PBE0-D3(BJ)/SMD//B3LYP-D4 gives Sc-O bond breaking by aqueous HF/H3O⁺ etchant in the Sc(OH)2(H2O)-OSi(OH)3 cluster model of Sc silicate (3 further explicit waters, etchant at 1 mol/L, its parts already together, a path on which the metal first binds the new group) (remark: this method missed its lab check; includes the metal's uptake of water; the metal may hold too few waters; forms with a further bridge, which can be much lower, were left out) a reactant-complex free energy at 25 °C, referenced to the free reactants of -113.3 kJ mol⁻¹, a free energy of the Sc–F bond-forming transition state TS1 relative to the isolated reactants at 25 °C of -80.2 kJ mol⁻¹, a free-energy difference at 25 °C (first intermediate, with the bond intact and a non-water entering group attached to the metal, minus separated reactants) of -137.3 kJ mol⁻¹, a Gibbs free energy of TS2 (2 H transfers) relative to the separated reactants at 25 °C of -102.3 kJ mol⁻¹, a Gibbs energy of the 2nd intermediate with respect to the infinitely separated reactants at 25 °C (bond retained, new group other than water coordinated to the metal) of -111.8 kJ mol⁻¹ and a ΔG(TS3, Sc–O cleavage) vs. separated reactants at 25 °C of -82.9 kJ mol⁻¹.